DFT results

- (110) NbTi2Mg surface [P4/mmm], 9.3 Å film: r2SCAN+SOC work function 4.27 eV
- PdIrTi6 [Pm-3], Ir-site Ag, 1 in 4: GGA-PBEsol substitution energy 1.97 eV
- (010) SnCsFBr2 surface [P21/m], 6.6 Å film: HISS+SOC (remark: doubtful: the cells may differ in a second way, such as a distortion that only some of them made, so their differences needn't come from the stated change) calculated bandgap energy 4.51 eV
- Zr2Co2Al [P4/mbm], (100) surface, 13.7 Å film: SOGGA work function 3.53 eV
- In2Se5 [Cc]: Hartree-Fock calculated bandgap energy 7.96 eV
- In8Mg [I4/mmm]: GGA-PBEsol (remark: without LO-TO splitting) maximum zone-center phonon frequency (no LO-TO splitting) 156 cm⁻¹
- reznitskyite (VMgCaO4F), Ca-site Ag, 1 in 4: HSE06 cell length a 6.667 Å, cell parameter along the b axis 8.952 Å, lattice constant c 7.252 Å, ⟨d⟩ from the doped site to its 7 NNs 2.522 Å, lattice volume change on a per-atom basis -0.242 %
- PtSnTi2S8 [P3m1], neutral S vacancy (site 1 of 8), 36-atom cell, from the pure elements: r2SCAN+rVV10 E_form 2.16 eV
- ordered Cd0.8Hg0.2S0.4Se0.6 [P1]: r²SCAN calculated largest gap near EF 0.794 eV, calculated energy separation between the highest filled and lowest empty states 0.794 eV
- Pb5SSe2Te2 [Immm]: GGA-PBEsol (remark: without LO-TO splitting) maximum zone-center phonon frequency (no LO-TO splitting) 179 cm⁻¹
- YScCu2O2Se2 [P4mm], neutral Se vacancy (site 1 of 2), 32-atom cell, from the pure elements: GGA-PBEsol E_form 2.12 eV
- AgMgBaGe2 [I-4m2]: PET-OMAD-S (machine-learned potential) compression modulus 54 GPa